HSE06 hybrid DFT gives LaGeN$_{2}$F (Cmcm, orthorhombic) (-0.8% uniaxial strain along [100]) a theoretical band gap of 2.63 eV.
DFT (PBEsol) gives MoAl$_{2}$Cu (Pmmm, orthorhombic) (on the lattice of MoPt2Cu) a density of states within about 0.2 eV of the Fermi level of 0.629 states/eV per atom, a mean Fermi velocity of 4.428 10⁵ m/s, a Drude plasma energy (mean over directions) of 5.688 eV and a resistivity times mean free path, ρλ (mean over directions) of 8.529 10⁻¹⁶ Ω m².